First-principles data

Q: What does hybrid DFT (HSE06) give for the Ge–vacancy pair moving on the Zr sublattice in monoclinic zirconium oxide (path: the lowest for long-range travel along one line, charge -4) (remark: not checked against measurements)?
A: The migration energy ΔE$_m$ is 2.71 eV.

Q: What does DFT (r2SCAN) give for B diffusing interstitially in rhombohedral lanthanum aluminum oxide (path: the lowest for long-range travel within one plane, charge +3) (remark: not checked against measurements)?
A: The migration energy ΔE$_m$ is 1.73 eV.

Task: estimate the optB86b-vdW on r²SCAN geometries result for vacancy-mediated Ru diffusion in zirconium monocarbide (Fm-3m) (substitutional on the Zr site, paired with V_Zr) (remark: not checked against measurements; a lower resting form isn't counted; a lower path may be missing; activation energies built on it missed their lab check).
Answer: 3D migration barrier 4.01 eV and E$_{saddle}$,max (solute hops) − E$_{min}$ (solute–vacancy pair) 3.65 eV

Task: estimate the hybrid DFT (HSE06) result for the Sc–vacancy pair moving on the Al sublattice in alpha-aluminium oxide (path: the lowest for long-range travel, charge -3) (remark: not checked against measurements).
Answer: migration energy ΔE$_m$ 2.49 eV

Q: What does DFT (r2SCAN) give for diffusion of the Si self-interstitial along the coincidence interface of Si-terminated NiSi2(111) with Si-terminated 3C-SiC(111) (9:13 heterointerface supercell, azimuthal angle 13.9°, misfit strain of 2.9% and 2.9% accommodated in SiC) (remark: this method missed its lab check; an idealized interface; a path might leave an antisite behind)?
A: The ΔE$_m$ ([-101]) is 1.95 eV and the ΔE$_m$ ([1-21]) is 1.95 eV.

Q: What does DFT (r2SCAN) give for the Rh adatom on Si-terminated MnP-type RhSi(001) (ideal cut, lowest-energy termination) (remark: this method missed its lab check on pure metals' adatoms; its lowest form is Si vacancy plus Si adatom plus Rh adatom; a lower path may exist; may depend on the cell's size; this ideal face wouldn't be stable in equilibrium)?
A: The migration energy perpendicular to [010] is 1.92 eV, the activation energy for diffusion perpendicular to [010] (formation + migration), stoichiometric crystal at 300 °C is 2.12 eV and the diffusion barrier across [010] measured from the lowest-energy metastable state on the pathway is 1.67 eV.

Task: estimate the HSE06 on r²SCAN geometries result for Ti migration by the interstitial mechanism in TaN (P-6m2) (remark: not checked against measurements; a lower path may be missing; a hybrid on so coarse a k-mesh is unreliable in a metal).
Answer: barrier to migration parallel to the (001) plane 2.54 eV

Q: What does RPBE give for V_Zr–V_Si complex in dizirconium silicide (I4/mcm) (remark: the same calculation in r2SCAN missed its lab check on diffusion in compounds; its lowest form is 2 × Si vacancy plus Si on Zr's site; a lower path may exist)?
A: The in-plane migration energy E$_m$ (⊥ c) is 1.46 eV, the activation energy for diffusion in the basal plane (formation + migration), stoichiometric crystal at 300 °C is 6.75 eV and the basal-plane migration barrier relative to the lowest metastable state on the path is 1.42 eV.